Computed values

r2SCAN meta-GGA gives a S_Se center (next to 2 Sn and 1 V) in a sheet of Se4SnV (doped with 4.17% sulfur) (remark: doubtful: the cells may differ in a second way, such as a distortion that only some of them made, so their differences needn't come from the stated change) an electronic DOS in a window of about ±0.4 eV centered on the Fermi energy of 0.332 states/eV per atom, a spin polarisation of the electronic states near the Fermi level of 47.68 % and a max. atomic spin moment ms of 1.558 μ_B. DFT (PBEsol) predicts that Sc2Cr2CSi2 (C2/m) has a lattice parameter a of 10.25 Å, a cell parameter along the b axis of 3.453 Å, a cell length c of 6.642 Å, a theoretical density of 4.476 g/cc, a mean nearest-neighbour distance of 2.139 Å and a β (conventional cell) of 124.2 °. r2SCAN+SOC predicts that As substituting for Cu in PtCu3 (Pm-3m) (1 in 24) has an electronic DOS in a window of about ±0.4 eV centered on the Fermi energy of 0.336 states/eV per atom. r2SCAN+SOC predicts that C2InSbV4 (#187) has an electronic DOS in a window of about ±0.4 eV centered on the Fermi energy of 0.734 states/eV per atom.